Computed values

Crystal; Symmetry; Case; Theory; Remark; Result
AlCu3Ca2Ge4; P-4m2; -; LDA; doubtful: it includes the strain energy of another functional's geometry; formation energy per atom -0.44 eV/atom
AlGa4As5; I-4; -; GFN1-xTB (tight binding); -; frequency of the lowest Γ-point optical mode (negative values denote imaginary frequencies) 72.94 1/cm
Zr2AuGa3; R-3m; -; GGA-PBEsol; -; density of states N(E) averaged over approximately E_F ± 0.2 eV 0.511 states/eV per atom
Sc4SbS3; I4/mmm; -; r²SCAN; -; "crystallographic density D_x 4.147 g/cm³; mean nearest-neighbor separation 2.638 angstrom; unit cell dimension a 5.439 angstrom; unit-cell edge length c 10.77 angstrom; average Sb-site bond length (6 nearest neighbors) 2.761 angstrom"
PtNi2; P-3m1; -; MACE-MPA-0 (machine-learned potential); -; formation energy per atom 0.01 eV/atom
Nb4SiC2P; P-6m2; -; RPA@r2SCAN; -; formation energy per atom -0.75 eV/atom
Ni9CrSc2; P4/mmm; +1% uniaxial strain along [001]; GGA-PBEsol; -; avg. transverse strain ε_T -0.335 %
Cd4SeSPo2; Aem2; -; HSE; -; cell volume per atom 32.3 Å^3/atom
LuFeNS; P4/mmm; -; r²SCAN; not the ground state; "crystallographic density D_x 7.800 g/cm³; mean nearest-neighbor separation 2.370 angstrom; unit cell dimension a 3.352 angstrom; unit-cell edge length c 5.245 angstrom; average S-site bond length (6 nearest neighbors) 2.454 angstrom"
eriochalcite (H4CuO2Cl2); -; at 5 GPa; r2SCAN+rVV10; -; magnetic moment per atom 0.11 μB/atom
Sn2SSe; P4/mmm; -; HSEsol; -; calculated band gap 0.00 eV
GaMnAu4; Cmmm; -; MACE-MPA-0 (machine-learned potential); -; bulk modulus B 121 GPa
cubic Laves phase Co2Ta; -; -; mBEEF; -; formation energy per atom -0.15 eV/atom
Ag2PdY3; P4/mmm; on the lattice of Y3PdZn2; r²SCAN; -; calculated band gap 0.00 eV
ZnNaCsS2; C2/c; +3% uniaxial strain along [100]; MACE-MPA-0+D3(BJ) (machine-learned potential); -; cell volume per atom 26.0 Å^3/atom
AlPtCr; P63/mmc; -; LAK; not the ground state; magnetic moment per atom 1.17 μB/atom